DFT results

the aqueous cleavage of the Si-Si bond of SiH(SiH3)2-SiH3 (a cluster model of silicon) by OH⁻, 4 further explicit waters, etchant at 1 mol/L, associative path by B3LYP-D4/C-PCM (remark: this method missed its lab check) → Gibbs energy rise at 25 °C (between the two points that set ωB97M-V's barrier) 80.1 kJ/mol
baddeleyite-type hafnium dioxide, complex formed by lutetium on the hafnium site and lanthanum on the hafnium site, charge -1, spin 1/2, about C1 symmetry, nucleus: Hf with 7 O at 2.04 to 2.22 Å, 3.03 Å from the atom with the most spin by PBEsol on HSE06 geometries (remark: this charge is never the stable one) → net spin on the atom (in its Voronoi cell) -0.004 electrons